DFT results

| Compound | Symmetry | System | Theory | Result |
|---|---|---|---|---|
| MgZn2As2 | P-3m1, #164 | - | hybrid DFT (HSE06) | theoretical band gap Eg 0.70 eV |
| SrRhSi | P4/nmm, #129 | - | phonons alone in r2SCAN, at 300 K | electronic mean free path ℓ at T = 300 K calculated with r²SCAN 11.6 nm |
| RbCu4PoS2 | R-3m, #166 | - | DFT (r2SCAN) | density ρ 6.22 g/cm3; E_hull (compound itself excluded from the hull) 105 meV/atom; cohesion energy 3.40 eV per atom; DOS at EF 0.35 per eV per atom |
| Na4Mg3Te | P321, #150 | - | r2SCAN, from the optical spectrum | ħω_p (Drude) 3.27 eV |
| CuFe2GaTe4 | I-42m, #121 | - | r2SCAN+rVV10 | electron density-of-states effective mass 0.78 m_e; electron effective mass in the lightest direction 0.88 m_e; heaviest principal electron mass 0.98 m_e; vertical energy gap from the conduction band edge to the next band up 1.34 eV; m*_DOS,h 3.41 m_e; hole effective mass in the lightest direction 0.82 m_e |
| Ta2O3F4 | P4/m, #83 | - | HSE06, of the electrons alone, at long wavelengths | birefringence magnitude 0.030; refraction index 1.604 |
| Be(N3)Cl | P1, #1 | non-spin-polarized | r2SCAN+rVV10 | theoretical band gap Eg 4.78 eV |
| Mo6ReTc | P4/mmm, #123 | - | DFT (r2SCAN) | density ρ 11.62 g/cm3; cohesion energy 5.92 eV per atom; DOS at EF 0.932 per eV per atom |
| BaPbTi2O6 | I4mm, #107 | wavelength: 1550 | at 1550 nm, r2SCAN carried to HSE06's gap by Miller's rule | largest effective nonlinear optical coefficient d_eff under phase matching at 1550 nm 7.66 pm/V; phase-matched second-harmonic figure of merit d_eff²/n³ at a fundamental wavelength of 1550 nm 4.91 pm²/V²; powder SHG coefficient at 1550 nm 11.37 pm/V; co-polarized second-harmonic d coefficient at 1550 nm along the optimal direction 13.39 pm/V |
| copper(I) sulfide (Cu2S) | P4212, #90 | - | r2SCAN+D4 | net magnetic moment μ 0.00 Bohr magnetons per atom |
| Na4H(OH)3 | Cm, #8 | - | DFT (r2SCAN) | average volume per atom 10.6 A^3/atom |
| CsRb2I6Br | Cm | - | r2SCAN+rVV10 | enthalpy of formation -1.08 eV per atom |
| Cs2LiAlF6 | Fm-3m, #225 | - | DFT (r2SCAN) | high-frequency dielectric constant 2.26; minimum optical phonon frequency at q = 0 -98 cm^-1; maximum phonon frequency ω_max at Γ (with NAC) 584 cm^-1 |
| Hg2AuSbF6 | R3, #146 | - | r2SCAN+rVV10 | enthalpy of formation -1.80 eV per atom |
| TeSeO4 | P21, #4 | - | DFT (r2SCAN) | high-frequency dielectric constant 4.83 |
| B2 CoGa | - | - | DFT (r2SCAN) | width of the photon-energy interval showing hyperbolic behaviour 0.00 eV; chroma in the L*a*b* color space 6; perceptual lightness L* 74; colour coordinate a* 0.00; CIE b* 6; lowest of the three principal plasma energies 3.57 eV |